Computed values

According to r²SCAN, the 193Ir Mössbauer parameters of orthorhombic AgIr4La6 (space group Cmcm, orthorhombic) has a mean isomer shift δ with respect to metallic iridium of 3.51 mm/s.

At the r2SCAN+rVV10 level, triclinic Ga2BaSiSe6 (space group P1, triclinic) shows a conduction-band effective mass of 0.49 m_e.

At the r²SCAN level, tetragonal Zn5AuCu4 (space group P4/mmm, tetragonal) shows a wavelength of the reflectance dip of 510 nm and a reflectivity at the dip of 43 %.

According to r²SCAN, CuAuF6 (space group R-3) has a G of 23.9 GPa, a Young's modulus (Y) of 54.6 GPa, a lateral contraction ratio ν of 0.14, a calculated density of 5.96 g/cc, a bulk modulus (K) of 20.3 GPa and an A^U of 4.9.

At the r²SCAN level, tetragonal Pt2MgScBa (space group I-4m2, tetragonal) shows an unscreened plasma frequency of 3.28 eV, an rms electron group velocity at E_F of 4.66 ×10⁵ m/s, an interconnect figure of merit ρλ of 23.2 ×10⁻¹⁶ Ω m², a smallest principal plasma frequency of 2.93 eV, a largest principal value of ω_p of 3.89 eV and a resistivity–mean free path product along the best axis of 17.9 ×10⁻¹⁶ Ω m².

According to HSE, monoclinic Rh2Li3NaO6 (space group C2/m, monoclinic) has a computed E_g^dir of 0.95 eV.

According to r²SCAN, orthorhombic Ti5C4N (space group Immm, orthorhombic) has an interband imaginary permittivity ε″ at 3 eV of 17 and an interband imaginary permittivity ε″ at 5 eV of 11.

According to r²SCAN, Ba3SrAu (space group Cm) has an atomic volume of 51.0 Å³/atom.

At the HSE level, tetragonal Pt2BiO4 (space group I4_1/a, tetragonal) shows a computed E_g (with SOC) of 0.00 eV.

At the r2SCAN+rVV10 level, ScPuI4 (space group P2/m) shows a density of electronic states at ε_F of 0.36 per eV per atom.

At the r²SCAN level, GdCuGe (space group P63/mmc) shows a n(Ge 4s) per atom summed over filled states of 1.4, a centre of gravity of the occupied Ge 4s states with respect to the Fermi energy of -8.91 eV, a n(Ge 4p) per atom summed over filled states of 3.4 and a centre of gravity of the occupied Ge 4p states with respect to the Fermi energy of -2.57 eV.

According to r²SCAN, trigonal Ir2YO6 (space group P-31m, trigonal) has a V_zz(Y) of -0.89 ×10²¹ V/m², a quadrupole asymmetry parameter for yttrium of 0.00, a V_zz(O) of -6.75 ×10²¹ V/m², a quadrupole asymmetry parameter for oxygen of 0.71, an abs(C_Q) for O of 4.18 MHz and a maximum oxygen nuclear quadrupole resonance (NQR) frequency of 1.16 MHz.

According to r²SCAN, cubic DySm3N4 (space group Pm-3m, cubic) has a first-neighbor distance r(Dy–N) of 2.51 Å and a first-neighbor distance r(Sm–N) of 2.51 Å.

At the r²SCAN level, rhombohedral Sn2Pd5Mn3 (space group R-3m, rhombohedral) shows an avg. Bader charge (Mn) of 0.87 e, an avg. Bader charge (Pd) of -0.73 e and an avg. Bader charge (Sn) of 0.51 e.

At the r²SCAN level, monoclinic Sc6P3Se2S (space group C2/m, monoclinic) shows a C46 of -7.8 GPa.

According to r2SCAN+rVV10, monoclinic HfTl2Br4F2 (space group C2/m, monoclinic) has a n(Br 4p) per atom summed over filled states of 5.3, a centre of gravity of the occupied Br 4p states with respect to the top of the valence band of -1.51 eV, a n(F 2p) per atom summed over filled states of 5.5 and a centre of gravity of the occupied F 2p states with respect to the top of the valence band of -3.69 eV.

At the r2SCAN+rVV10 level, C4H2F2N2O3 (space group P212121) shows a conduction-band effective mass of 11.00 m_e.

At the r²SCAN level, GdLu3S6 (space group P21/m) shows an energy above the ground-state hull of 3 meV per atom, an atomisation energy per atom of 5.81 eV atom⁻¹ and a calculated density of 6.54 g/cc.

According to r²SCAN, tetragonal Nb3Ge2 (space group P4/mbm, tetragonal) has a real relative permittivity (n² − k²) at 633 nm of -1.3 and an ε″(633 nm) of 21.

According to r²SCAN, hexagonal Sn6Fe6Y (space group P6/mmm, hexagonal) has an average imaginary part of the interband relative permittivity (800–2500 nm) of 36.

According to r²SCAN, hexagonal FeLa6Ge2 (space group P-62m, hexagonal) has an average volume of lanthanum atoms by Bader partitioning of 27.1 Å^3, an average volume of iron atoms by Bader partitioning of 27.6 Å^3 and an average volume of germanium atoms by Bader partitioning of 34.5 Å^3.

At the r²SCAN level, orthorhombic CoVB3 (space group Cmcm, orthorhombic) shows a bare intraband plasma frequency ħω_p of 3.60 eV, a minimum Drude plasma frequency over polarization directions of 2.70 eV, a solar-weighted absorptance of an optically thick sample of 43 %, a VLT (10 nm film) of 21 %, a hyperbolic spectral bandwidth Δ(ħω) of 0.00 eV and an average imaginary part of the interband relative permittivity (800–2500 nm) of 37.

At the r²SCAN level, orthorhombic PtPd4Fe2 (space group Immm, orthorhombic) shows a density of electronic states at ε_F of 0.63 per eV per atom.

At the r2SCAN+U level, monoclinic FeAgBaF7 (space group Cc, monoclinic) shows a K/G of 2.35, a P-wave velocity V_P of 3.75 km s⁻¹, a transverse speed of sound of 1.95 km s⁻¹, an average sound velocity of 2.19 km s⁻¹, a θ_D of 268 K and a minimum lattice thermal conductivity of 0.72 W m⁻¹ K⁻¹.

At the r2SCAN+rVV10 level, SrCoGa (space group P4/nmm) shows a V_zz(Sr) of -0.33 ×10²¹ V/m², a quadrupole asymmetry parameter for strontium of 0.00, an abs(C_Q) for Sr of 2.40 MHz, a maximum strontium nuclear quadrupole resonance (NQR) frequency of 0.400 MHz, a V_zz(Co) of 3.37 ×10²¹ V/m² and a quadrupole asymmetry parameter for cobalt of 0.00.

At the r²SCAN level, orthorhombic CaGeF4 (space group Amm2, orthorhombic) shows a G of 28.0 GPa, a Young's modulus (Y) of 73.6 GPa, a lateral contraction ratio ν of 0.32, a calculated density of 3.71 g/cc, a bulk modulus (K) of 65.6 GPa and an A^U of 0.33.

According to r²SCAN, cubic Al2Ni21B6 (space group Fm-3m, cubic) has a saturation magnetization of 0.079 T and a spin polarization at the Fermi level of -33 %.

According to r²SCAN, PdInTaO6 (space group P42nm) has a conduction-band effective mass parallel to the ab plane of 0.59 m_e and an electron effective mass along the c axis of 2.2 m_e.

According to r²SCAN, tetragonal Sn3ScCa4 (space group I4/mcm, tetragonal) has an interband imaginary permittivity ε″ at 3 eV of 12 and an interband imaginary permittivity ε″ at 5 eV of 7.1.

At the r²SCAN level, ScHf2Mn9 (space group P1) (remark: metallic, and in good metals electrons carry most of the heat) shows a K/G of 1.08, a P-wave velocity V_P of 4.49 km s⁻¹, a transverse speed of sound of 2.90 km s⁻¹, an average sound velocity of 3.18 km s⁻¹, a θ_D of 375 K and a minimum lattice thermal conductivity of 0.90 W m⁻¹ K⁻¹.

At the r²SCAN level, tetragonal Ir2YLaP2O2 (space group P4mm, tetragonal) shows an absorption cross section per particle volume (C_abs/V) for a small sphere immersed in water, 400 to 700 nm of 11 μm²/μm³ and an absorption cross section per particle volume (C_abs/V) for a small sphere immersed in water, 700 to 1350 nm of 7.6 μm²/μm³.

At the r2SCAN+rVV10 level, monoclinic Ba6AsP2 (space group C2/m, monoclinic) shows an enthalpy of formation of -1.06 eV atom⁻¹.